Computed values

Task: estimate the HSE06 on r2SCAN geometries result for an extra Sn atom in amorphous SiOₓ with x = 1.5 (charge +2, Fermi level at mid-gap, mean over cells' lowest sites) (remark: not checked against measurements; the glass is a bond-switching model).
Answer: solution energy (against a free Sn atom) 1.22 eV

Q: What does optB86b-vdW on r2SCAN geometries give for magnesium substituting for silicon in TaSi₂ in #180 (remark: not checked against measurements)?
A: The solution energy (against bulk Mg and bulk Si) is 1.19 eV.

Q: What does PBE0-D3(BJ) on r2SCAN+rVV10 geometries give for one triplet O2 molecule in borophosphosilicate glass (Si₂₈B₆P₄O₇₅, B:P:Si = 3:2:14) (most stable site in a single supercell, center 2.84 Å from the nearest unperturbed host atom, shortest guest–host distance d(O–O) = 2.87 Å) (remark: not checked against measurements; the glass is a bond-switching model; the search can miss sites where the gas takes an electron or reacts)?
A: The solution energy (from the free gas, negative if bound) is -0.14 eV.

Q: What does optB86b-vdW on r2SCAN geometries give for germanium substituting for titanium in TiSi₂ in #70 (chemical-potential range limited by precipitation of the pure elements or by vacancies forming spontaneously, without other compounds as competing phases) (remark: not checked against measurements)?
A: The solution energy (Ti-rich, Ge from bulk Ge) is 4.54 eV and the solution energy (Si-rich, Ge from bulk Ge) is 2.88 eV.

Task: estimate the RPBE on r2SCAN geometries result for an additional silicon atom in the amorphous WN matrix (inserted into the largest voids, then relaxed, average over sites) (remark: not checked against measurements; a learned potential made the glass).
Answer: solution energy (against bulk Si) 0.16 eV

Q: What does RPBE on rescaled r2SCAN geometries give for fluorine at an interstitial site in ZrN in #225 (lowest-energy site, F coordinated by 4 Zr and 4 N, relative to gas-phase F₂) (remark: not checked against measurements)?
A: The solution energy (without zero-point energy) is 0.48 eV and the solution energy (with zero-point energy from r2SCAN) is 0.55 eV.

Task: estimate the r2SCAN meta-GGA result for an aluminum substitutional in Os in #194 (remark: not checked against measurements).
Answer: solution energy (against bulk Al) -0.16 eV

Q: What does PBEsol on r2SCAN geometries give for interstitial Co in Hf in P63/mmc (remark: not checked against measurements)?
A: The solution energy (against bulk Co) is 1.15 eV.